{"formula": "ScNiSn", "sg": "Pnma", "case": "(100)-oriented surface, 13.2 Å slab", "xc": "HSE12", "mean density of states in a window of roughly ±0.2 eV centred on E_F [states/eV per atom]": 0.248}
{"formula": "ScNi9In2", "sg": "C2/m", "xc": "r2SCAN meta-GGA", "lattice constant a [Å]": 8.308, "unit-cell parameter b [Å]": 4.798, "lattice constant c [Å]": 8.292}
{"formula": "ordered InTe0.5Se0.5", "sg": "P-3m1", "xc": "SevenNet-0+D3(BJ) (machine-learned potential)", "elastic stiffness coefficient c44 [GPa]": 2.23, "Poisson's ratio ν_H in the Hill approximation": 0.385}
{"formula": "CaZn2Al2", "sg": "I4/mmm", "xc": "vdW-DF2", "mean density of states in a window of roughly ±0.4 eV centred on E_F [states/eV per atom]": 0.356}
{"formula": "SrMgCu2P2", "sg": "C2/m", "xc": "r2SCAN meta-GGA", "mean density of states in a window of roughly ±0.4 eV centred on E_F [states/eV per atom]": 0.074}
{"formula": "Ta3AsP2", "sg": "P-6m2", "case": "(11-20)-oriented surface, 9.9 Å slab", "xc": "r2SCAN meta-GGA", "E_surf [J/m2]": 2.51}
{"formula": "Ni2AgCuAl6", "sg": "P3m1", "case": "V_{Al}^{×} defect (next to 1 Ag, 6 Al and 4 Ni), 40 atoms/cell", "xc": "DFT-LDA", "mean density of states in a window of roughly ±0.4 eV centred on E_F [states/eV per atom]": 0.226}
{"formula": "Pd5Se4", "sg": "P21/c", "case": "P_{Se} defect (site 1 of 2), 1 out of 16", "xc": "r2SCAN meta-GGA", "mean density of states in a window of roughly ±0.4 eV centred on E_F [states/eV per atom]": 0.434}
{"formula": "Na4CuAgCl6", "sg": "Cmmm", "xc": "r2SCAN meta-GGA", "ΔH_f [eV/atom]": -1.55}
{"formula": "Ti3WSi4", "sg": "Pmmm", "xc": "TM", "mean density of states in a window of roughly ±0.4 eV centred on E_F [states/eV per atom]": 0.576}
{"formula": "MnFe", "sg": "P-3m1", "xc": "DFT-LDA", "mean density of states in a window of roughly ±0.2 eV centred on E_F [states/eV per atom]": 1.191, "average Fermi velocity [10⁵ m/s]": 3.130}
{"formula": "Mn3Pd7", "sg": "C2/m", "xc": "DFT (PBEsol)", "remark": "not the ground state", "lowest zone-center optical phonon frequency (negative if imaginary) [cm-1]": 72.25}
{"formula": "InGaTe3", "sg": "Cmc21", "xc": "rev-vdW-DF2", "median of the energy distribution of optical transitions [eV]": 2.589}
{"formula": "Pd3S2", "sg": "R32", "case": "(10-11)-oriented surface, 17.5 Å slab", "xc": "r2SCAN meta-GGA", "mean nearest-neighbour (NN) spacing [Å]": 2.408, "film thickness t from the outermost nuclear positions [Å]": 15.36, "shortest interatomic distance d_min [Å]": 2.360}
{"formula": "cubic HgTe", "sg": "F-43m", "case": "Mn_{Hg} defect, 1 out of 16", "xc": "MS-PBEl", "remark": "doubtful: it includes the strain energy of another functional's geometry", "energy of substitution [eV]": -0.30}
{"formula": "RbLiSnF6", "sg": "P312", "case": "neutral H interstitial, 27-atom cell", "xc": "r2SCAN meta-GGA", "remark": "doubtful: two programs disagree under PBEsol", "largest single-site spin moment (m_max) [μ_B]": 0.158}